Simulation summary

We ran HSE06 on In2Ga2AsP2Sb in P2, #3 and found that its calculated E_gap is 0.6 eV.

When In4P3Sb in Amm2, #38 ((100) biaxial strain, ε = -0.75%) is calculated with TPSSh, the calculated E_gap is 0.4 eV.

When Ge2STe in Cm, #8 (under biaxial strain of +1% in the (001) plane, other dimensions fixed) is calculated with mTASK, the calculated E_gap is 0.8 eV.

When Li2KInCl6 in R-3, #148 is calculated with HSE06, the calculated E_gap is 5.4 eV.

We ran AM05 on AgC2N3 in Pnma, #62 (under uniaxial strain of -3% in the [001] direction) and found that its calculated E_gap is 3.6 eV.

We ran HSE06 on MgSnP2 in I-42d (+1.2% uniaxial strain along [110]) and found that its calculated E_gap is 2.1 eV.

We ran DD-PBE0 on MgCd7SSe7 in P3m1, #156 ((0001) biaxial strain, ε = -1%) and found that its calculated E_gap is 1.8 eV.

We ran BEEF-vdW on O in C2/m, #12 and found that its calculated E_gap is 1.1 eV.